Computed values

With rVV10, we obtain for Sn2HfS2Se4 in P3m1, trigonal a mean electron effective mass of 0.44 m_e.

With PBEsol, we obtain for BaSrH3Cl in C2/m, monoclinic (remark: doubtful) a mean electron effective mass of 0.55 m_e.

Calculations on TiSiO4 in I-4m2 with mBEEF (remark: doubtful) yield a mean electron effective mass of 1.17 m_e.

Calculations on BaVPO6 in P312, trigonal with r2SCAN+D3(BJ) yield a mean electron effective mass of 1.56 m_e.

Calculations on Ba4Hf3PbO12 in P4/mmm, tetragonal with mBJ yield a mean electron effective mass of 0.55 m_e.

With LDA, we obtain for MgWO4 in I41/a a mean electron effective mass of 1.49 m_e.

Calculations on KIrSe2 in R-3m with HLE17 yield a mean electron effective mass of 0.43 m_e.

Calculations on ScNbS4 in P2/c with OFR2 yield a mean electron effective mass of 1.13 m_e.

With r2SCAN, we obtain for BaPtF6 in R-3m, rhombohedral (remark: doubtful) a mean electron effective mass of 1.65 m_e.

With PBEsol, we obtain for Cs2RbKCl4 in P2/m, monoclinic a mean electron effective mass of 0.41 m_e.

With r2SCAN+rVV10, we obtain for Mo3TeS2Se3 in Cm, monoclinic (remark: doubtful) a mean electron effective mass of 0.62 m_e.

Calculations on KLaO2 in P63/mmc, hexagonal with MVS yield a mean electron effective mass of 0.99 m_e.